Calculated properties

compound, symmetry, case, method, result
TiBi2ScO6, R3, -, GGA-PBEsol, elastic constant C33 143.8 GPa; elastic constant C44 62.68 GPa; Poisson's ratio (Hill average) 0.352; longitudinal speed of sound in a polycrystal 4.797 km/s; transverse speed of sound in a polycrystal 2.294 km/s; elastic Debye temperature 329.6 K
GeSb2Te4 (GST124), R-3m, -, LDA, density of states within about 0.2 eV of the Fermi level 0.329 states/eV per atom
Au1 O7 S2 Ta1, Cmcm, with the lattice vectors of AgS2TaO7, GW (G₀W₀@PBE), theoretical smallest direct gap 3.185 eV; median energy of the optical transitions 9.422 eV
Br4 Mn1 Rb2, Fmmm, under uniaxial strain of +1% in the [001] direction, r²SCAN, longest distance from Br to its first shell of neighbours 2.692 Å; mean transverse strain -0.258 %